1. niobium diselenide (R$\bar{3}$m): r²SCAN+D4 magnetization M 0.00 μ_B/atom
2. Sr3Hf2O7 (Cmc21): HSE06 magnetization M 0.00 μ_B/atom